Computed values

PBE gives an ultrathin sheet of SnSSe (fixed WSSe cell) (remark: doubtful) a work function φ of 5.44 eV.
LDA gives an ultrathin sheet of MoReS4 (biaxial strain ε_∥ = -0.75%) a work function φ of 4.61 eV.
PBE gives an ultrathin sheet of VNBr (remark: doubtful) a work function φ of 5.32 eV.
LDA predicts that a sheet of W2HfMoS4Se4 (remark: doubtful) has a work function φ of 5.85 eV.
PBEsol gives an ultrathin sheet of Ta2W2S4Te3Se (remark: doubtful) a work function φ of 5.55 eV.
revPBE+D3(BJ)+U predicts that an ultrathin sheet of SnCuO2 (ε_yy = +2.4%, other strain components zero, y in-plane and ⊥ shortest lattice vector) has a work function φ of 5.18 eV.
vdW-DF2 gives an ultrathin sheet of HfZrSn2Se8 (-1.2% in-plane uniaxial strain perpendicular to the shortest lattice vector) a work function φ of 6.09 eV.
AM05 predicts that an ultrathin sheet of TiSnS4 (remark: doubtful) has a work function φ of 6.23 eV.
PBEsol gives a sheet of TaWTe4 a work function φ of 4.96 eV.
PBE predicts that an ultrathin sheet of MoReSe4 (-1.6% in-plane uniaxial strain perpendicular to the shortest lattice vector) has a work function φ of 4.27 eV.
PW91 predicts that a sheet of PdTa2S5Se (+3% uniaxial strain along a shortest lattice vector, other dimensions held) (remark: doubtful) has a work function φ of 5.62 eV.
PBE predicts that an ultrathin sheet of NiO has a work function φ of 4.92 eV.